First-principles data

## orthorhombic RuSi (space group Pnma, #62)
r2SCAN+rVV10 results
total magnetic moment per atom: 0.00 Bohr magnetons per atom

## monoclinic TiWO2(PO4)2 (space group P2_1, #4)
r2SCANh results
total magnetic moment per atom: 0.00 Bohr magnetons per atom

## Co3Ni3Pt8 (space group C2/m)
r2SCAN results
remark: the magnetic order is undecided
total magnetic moment per atom: 0.83 Bohr magnetons per atom

## monoclinic PrCuS2 (space group P2_1/c, #14)
r2SCAN+rVV10 results
remark: 4f moments left out
total magnetic moment per atom: 0.00 Bohr magnetons per atom

## K8Na3GaAl4F24 (space group Pm-3m)
r2SCAN results
total magnetic moment per atom: 0.00 Bohr magnetons per atom

## trigonal CoFeV6N8 (space group P3m1, #156)
r2SCAN results
remark: the magnetic order is undecided
total magnetic moment per atom: 0.19 Bohr magnetons per atom

## rhombohedral Ba4Pt3CuAlSi3 (space group R3, #146)
r2SCAN results
total magnetic moment per atom: 0.00 Bohr magnetons per atom

## beta-NaVO3 (space group Pnma, #62)
r2SCAN results
total magnetic moment per atom: 0.00 Bohr magnetons per atom

## tetragonal NaBeN (space group P4/nmm, #129)
r2SCAN results
total magnetic moment per atom: 0.00 Bohr magnetons per atom

## Ba7Cu8AuSi16O48 (space group P1)
HSE06 results
remark: the magnetic order is undecided
total magnetic moment per atom: 0.01 Bohr magnetons per atom

## epsilon-NbN (space group P6_3/mmc, #194)
r2SCAN results
total magnetic moment per atom: 0.00 Bohr magnetons per atom

## rhombohedral Ta36AuSi17C18 (space group R3m, #160)
r2SCAN results
total magnetic moment per atom: 0.00 Bohr magnetons per atom

## tetragonal Pt7Al (space group P4/mbm, #127)
r2SCAN results
remark: the magnetic order is undecided
total magnetic moment per atom: 0.07 Bohr magnetons per atom

## orthorhombic TlPo2 (space group Pnnm, #58)
r2SCAN+rVV10 results
total magnetic moment per atom: 0.00 Bohr magnetons per atom

## hexagonal KTa2MoSi6N12 (space group P-62m, #189)
r2SCAN results
total magnetic moment per atom: 0.00 Bohr magnetons per atom

## Rb2Zn2HfS5 (space group Cmcm)
r2SCAN results
total magnetic moment per atom: 0.00 Bohr magnetons per atom

## CuNbO3 (space group R-3)
r2SCAN results
total magnetic moment per atom: 0.00 Bohr magnetons per atom

## cubic Cu7Ga8 (space group Pm-3m, #221)
r2SCAN results
total magnetic moment per atom: 0.00 Bohr magnetons per atom

## monoclinic GdAg8Hg15BeB7Se32 (space group P2, #3)
r2SCAN+rVV10 results
remark: the magnetic order is undecided
total magnetic moment per atom: 0.11 Bohr magnetons per atom

## monoclinic Ti7SnO16 (space group P2_1/m, #11)
r2SCAN results
total magnetic moment per atom: 0.00 Bohr magnetons per atom

## CsPt2GaSe6 (space group P2/m)
r2SCAN+rVV10 results
total magnetic moment per atom: 0.00 Bohr magnetons per atom

## Cs15NaPd8I16Cl32 (space group Imm2)
HSEsol results
total magnetic moment per atom: 0.00 Bohr magnetons per atom

## NbIrSi (space group F-43m)
r2SCAN results
total magnetic moment per atom: 0.00 Bohr magnetons per atom

## orthorhombic FeB2 (space group Pmma, #51)
r2SCAN results
total magnetic moment per atom: 0.00 Bohr magnetons per atom

## tetragonal GaPaSe4 (space group I4_1/a, #88)
r2SCAN results
total magnetic moment per atom: 0.00 Bohr magnetons per atom

## hexagonal Pb2Sc5Zr2N6 (space group P6_3/mmc, #194)
r2SCAN+rVV10 results
total magnetic moment per atom: 0.00 Bohr magnetons per atom

## monoclinic CuAu5In (space group P2_1/m, #11)
r2SCAN results
total magnetic moment per atom: 0.00 Bohr magnetons per atom

## Cu3SeCl2 (space group Imm2)
r2SCAN results
total magnetic moment per atom: 0.00 Bohr magnetons per atom

## cubic Ni2B (space group Fm-3m, #225)
r2SCAN results
total magnetic moment per atom: 0.00 Bohr magnetons per atom

## KMgBi (space group P63/mmc)
r2SCAN results
total magnetic moment per atom: 0.00 Bohr magnetons per atom

## LuAl23B48 (space group R-3m)
r2SCAN results
total magnetic moment per atom: 0.00 Bohr magnetons per atom

## Mg9PtSi10P20 (space group I-4)
r2SCAN results
total magnetic moment per atom: 0.00 Bohr magnetons per atom